Computed values

tetragonal ZnCdS₂ in #115 / PBEsol (remark: doubtful: it includes the strain energy of another functional's geometry) / energy per atom referenced to the R3m structure: -18.45 meV atom⁻¹
GeSe in F-43m / PBE / energy per atom referenced to the R3m structure: 246.0 meV atom⁻¹
2H-SiC in P63mc / PET-OMAD-S (machine-learned potential) / energy per atom referenced to the R3m structure: 4.96 meV atom⁻¹
hexagonal nickel selenide in #186 / SevenNet-l3i5 (machine-learned potential) (remark: doubtful: it includes the strain energy of another functional's geometry) / energy per atom referenced to the R3m structure: -10.98 meV atom⁻¹
hexagonal SiSn in #186 / PET-MAD-S 1.6 (machine-learned potential) / energy per atom referenced to the R3m structure: -26.60 meV atom⁻¹
orthorhombic zinc germanium nitride / r2SCAN (remark: doubtful: it includes the strain energy of another functional's geometry) / energy per atom referenced to the R3m structure: -199.5 meV atom⁻¹
rhombohedral potassium niobate in #160, initialized in the R3c phase / MACE-MPA-0 (machine-learned potential) / energy per atom referenced to the R3m structure: 0.00 meV atom⁻¹
zinc-blende ZnS / PET-OMat-S (machine-learned potential) / energy per atom referenced to the R3m structure: -0.93 meV atom⁻¹
hexagonal indium monotelluride in #194 / r2SCAN (remark: doubtful: it includes the strain energy of another functional's geometry) / energy per atom referenced to the R3m structure: 93.56 meV atom⁻¹
tetragonal LiSbS₂ in #123 / PET-MAD-S 1.6 (machine-learned potential) / energy per atom referenced to the R3m structure: -68.57 meV atom⁻¹
tetragonal silver indium telluride in #123 / r2SCAN (remark: doubtful: it includes the strain energy of another functional's geometry) / energy per atom referenced to the R3m structure: 81.47 meV atom⁻¹
MgZnO2 in P3m1 / PBE (remark: doubtful: it includes the strain energy of another functional's geometry) / energy per atom referenced to the R3m structure: -20.99 meV atom⁻¹
tetragonal CdMgTe₂ in #115 / r2SCAN+D3(BJ) / energy per atom referenced to the R3m structure: 0.34 meV atom⁻¹
cubic indium monoselenide in #216 / PET-MAD-S 1.6 (machine-learned potential) (remark: doubtful: it includes the strain energy of another functional's geometry) / energy per atom referenced to the R3m structure: 369.5 meV atom⁻¹
CuAu-ordered AlGaN₂ / r2SCAN / energy per atom referenced to the R3m structure: -4.19 meV atom⁻¹
trigonal ZnCdSe₂ in #156 / CHGNet 0.3.0 (machine-learned potential) / energy per atom referenced to the R3m structure: 0.60 meV atom⁻¹
cubic bismuth antimonide in #225 / TPSS / energy per atom referenced to the R3m structure: 43.80 meV atom⁻¹
PbTiO3 in Amm2 / PET-OMAD-S (machine-learned potential) / energy per atom referenced to the R3m structure: -0.52 meV atom⁻¹
trigonal Cd₂SeTe in #156 / r2SCAN+rVV10+SOC / energy per atom referenced to the R3m structure: 1.59 meV atom⁻¹
WS2 in Pa-3 / r2SCAN (remark: doubtful: it includes the strain energy of another functional's geometry) / energy per atom referenced to the R3m structure: 698.5 meV atom⁻¹
orthorhombic Bi₂CaO₄ in #74 / BLYP (remark: doubtful: it includes the strain energy of another functional's geometry) / energy per atom referenced to the R3m structure: -25.44 meV atom⁻¹
tetragonal perovskite BTO / r2SCAN (remark: doubtful: it includes the strain energy of another functional's geometry) / energy per atom referenced to the R3m structure: 0.80 meV atom⁻¹
wurtzite SiGe in #186 / PBE / energy per atom referenced to the R3m structure: 15.33 meV atom⁻¹
cubic germanium telluride in #216 / RPBE / energy per atom referenced to the R3m structure: 180.7 meV atom⁻¹